| Crystal | System | Theory | Remark | Shortest distance from the molecule's Cl to the surface's Ti [Å] | Shortest distance from the molecule's Mo to the surface's Si [Å] | Height of the precursor's Mo above the undisturbed layer's top heavy atom [Å] | Net Bader charge of the adsorbed molecule [e] |
|---|---|---|---|---|---|---|---|
| bare C54-TiSi2(001) | MoCl5 adsorbed on a full inhibitor layer of acetylacetone (enol) (bound by Hacac → C5H7O2* + H*; 2.6 per nm²), less one molecule per cell,, 1.57 nm² cell | r2SCAN+rVV10 | the slab has a lower form | 2.37 | 2.53 | -1.7 | -1.84 |